At the HSE06 ΔSCF on r2SCAN+rVV10 geometries level, a surface O atom (bonded to 2 Si, and to Sr of the adsorbate; 1.8 Å below the adsorbate-free surface's top heavy atom) beside reacted Sr(C5Me5)2 (split into C10H15Sr (on O) and C10H16 (with H from the slab, with no bond to the surface)) on silanol-terminated SiO2 (α-cristobalite, (101) face) with 4.9 single ≡Si–OH sites per nm² (adsorption density 0.61 nm⁻²) (remark: its lab check passed, but had no case like this; other products may be lower) shows an O 1s BE (vs. E_vac of the adsorbate-free surface, one-point calibration to experiment) of 538.41 eV and an O 1s BE shift from the substrate signal of 0.46 eV.

At the PBEsol ΔSCF on r2SCAN+rVV10 geometries level, an O atom (bonded to C, and to Hf of the surface; accepting an H bond from O) of intact adsorbed hexafluoroacetylacetone (enol) on HfO2(001) (monoclinic, aminated, 3.8 bridging NH2 + 3.8 bridging OH per nm²) (adsorption density 0.95 nm⁻²) (remark: its lab check passed, but had no case like this; the surface is metastable, as it has a lower form; at best metastable, as a reacted form is lower; a bond of the surface opens) shows an O 1s BE (vs. E_vac of the adsorbate-free surface, one-point calibration to experiment) of 535.51 eV and an O 1s BE shift from the substrate signal of 0.70 eV.

At the PBEsol ΔSCF on r2SCAN+rVV10 geometries level, a surface O atom (bonded to 2 Al, and to Ga of the adsorbate; 0.2 Å below the adsorbate-free surface's top heavy atom) beside reacted GaMe3 (split into C2H6Ga (on O) and CH3 (on Al)) on bare, unpassivated amorphous Al2O3 (adsorption density 0.90 nm⁻²) (remark: its lab check passed, but had no case like this; one small patch, and a learned potential made the glass; other products may be lower) shows an O 1s BE (vs. E_vac of the adsorbate-free surface, one-point calibration to experiment) of 536.30 eV and an O 1s BE shift from the substrate signal of -0.59 eV.

According to HSE06 ΔSCF on r2SCAN+rVV10 geometries, a surface O atom (bonded to 2 Ti, and to Ta of the adsorbate; level with the adsorbate-free surface's top heavy atom; one of 2 alike) beside the adsorbed product of the step Ta(NMe2)5 → Ta(NMe2)4* + NMe2* on clean (101) face of TiO2 in the anatase structure (adsorption density 0.86 nm⁻²) (remark: its lab check passed, but had no case like this; the product may have lower forms) has an O 1s BE (vs. E_vac of the adsorbate-free surface, one-point calibration to experiment) of 535.86 eV and an O 1s BE shift from the substrate signal of 0.22 eV.

At the HSE06 ΔSCF on r2SCAN+rVV10 geometries level, a surface O atom (bonded to 2 Zr, and to Si of the adsorbate; level with the adsorbate-free surface's top heavy atom) beside intact adsorbed Si2H6 on bare (-111) surface of monoclinic ZrO2 (adsorption density 0.75 nm⁻²) (remark: its lab check passed, but had no case like this; at best metastable, as a reacted form is lower) shows an O 1s BE (vs. E_vac of the adsorbate-free surface, one-point calibration to experiment) of 535.11 eV and an O 1s BE shift from the substrate signal of -0.07 eV.

According to r2SCAN ΔSCF on r2SCAN+rVV10 geometries, an O atom (bonded to C and Si) of intact adsorbed Si(nPr)(OMe)3 on Ru(0001)-p(2×2)-O (θ = 1/4, hcp sites) (adsorption density 0.57 nm⁻²) (remark: its lab check passed, but had no case like this) has an O 1s BE (vs. EF, one-point calibration to experiment) of 532.68 eV.

According to PBEsol ΔSCF on r2SCAN+rVV10 geometries, an O atom (bonded to 3 Pt of the surface) of reacted O3 (split into O2 (on Pt) and O (on Pt)) on Pt(111) (clean surface) (adsorption density 0.94 nm⁻²) (remark: other products may be lower) has an O 1s BE (vs. EF, one-point calibration to experiment) of 530.26 eV.

At the PBEsol ΔSCF on r2SCAN+rVV10 geometries level, a surface O atom (bonded to 3 Zn, and to Hf of the adsorbate; 0.2 Å below the adsorbate-free surface's top heavy atom; one of 2 alike) beside intact adsorbed HfCl4 on bare w-ZnO(10-10) (adsorption density 0.75 nm⁻²) (remark: its lab check passed, but had no case like this) shows an O 1s BE (vs. E_vac of the adsorbate-free surface, one-point calibration to experiment) of 535.94 eV and an O 1s BE shift from the substrate signal of 0.32 eV.

According to r2SCAN ΔSCF on r2SCAN+rVV10 geometries, an O atom (bonded to H and C, and to Ga of the surface; donating an H bond to O) of intact adsorbed MeOH on clean (010) surface of β-Ga2O3 (adsorption density 0.73 nm⁻²) (remark: its lab check passed, but had no case like this; the surface is metastable, as it has a lower form) has an O 1s BE (vs. E_vac of the adsorbate-free surface, one-point calibration to experiment) of 539.00 eV, an O 1s BE shift from the substrate signal of 2.66 eV, an initial-state component of the O 1s binding energy shift with respect to the substrate line of 1.62 eV and a final-state (screening) contribution to the O 1s binding energy shift from the substrate line of 1.04 eV.